Computed values

Mg2In6Bi [C2/m] / r2SCAN / DOS at EF 0.43 per eV per atom
Zn6InGa2 [P4/mmm] / r2SCAN / DOS at EF 0.28 per eV per atom
Y2Pt4InSn3 [P-4m2] / r2SCAN / DOS at EF 0.48 per eV per atom
SrSnGe [P3m1] / r2SCAN / DOS at EF 0.059 per eV per atom
FeCoAs6 [C2/m] / r2SCAN / DOS at EF 0.033 per eV per atom
BaCaPdZn [R3m] / r²SCAN+rVV10 / DOS at EF 0.56 per eV per atom
Y2RhCu [Amm2] / r2SCAN / DOS at EF 0.71 per eV per atom
Y3SnN2 [P63/mmc] / r2SCAN / DOS at EF 0.20 per eV per atom
Ba6GaGe2 [Immm] / r2SCAN / DOS at EF 0.72 per eV per atom
Sr2Pd3CuSi4 [P-4m2] / r2SCAN / DOS at EF 0.42 per eV per atom
Ag4As [I4/m] / r2SCAN / DOS at EF 0.34 per eV per atom
Ba3Ag2Zn [Pnma] / r2SCAN / DOS at EF 0.76 per eV per atom